Computed values

Task: estimate the OFR2 result for C₇H₇ClO₄ (No. 2) (at 2 GPa).
Answer: reciprocal of the direction-averaged inverse hole effective mass 3.294 m0

Task: estimate the PBEsol+DMFT result for CoZn (P4/mmm).
Answer: computed band gap 0.00 eV

Task: estimate the SevenNet-0 (machine-learned potential) result for Ag₂CaS₄Si (No. 31).
Answer: volume 23.8 Å³ per atom

Q: What does PBEsol give for Au₃GaMn (No. 11)?
A: The volume is 16.0 Å³ per atom.

Q: What does r2SCAN+rVV10 give for Cu₇Nb (No. 225)?
A: The density of states within about 0.2 eV of the Fermi energy is 0.449 states/eV per atom, the spin polarisation in the vicinity of the Fermi level is 37.54 % and the largest atomic spin magnetic moment is 1.016 μB.

Task: estimate the r²SCAN result for Al₂AsIn₃N₂P₂ (No. 6) (+1% uniaxial strain along [001]).
Answer: lattice parameter a 6.578 Å, lattice constant b 3.801 Å, c 15.82 Å, ρ 4.777 g/cm³, nearest-neighbor distance averaged over all atoms 2.197 Å and shortest Al nearest-neighbour distance 1.892 Å

Task: estimate the HSE06 result for Se₃Y₂ (No. 164) (+0.75% shear strain between [1-100] and [0001]).
Answer: computed min. direct gap 2.311 eV, reciprocal of the direction-averaged inverse hole effective mass 0.288 m0 and median photon energy hν for optical transitions 5.218 eV

Q: What does r²SCAN give for BeHgS₄Zn₂ (No. 160)?
A: The reciprocal of the direction-averaged inverse hole effective mass is 0.538 m0.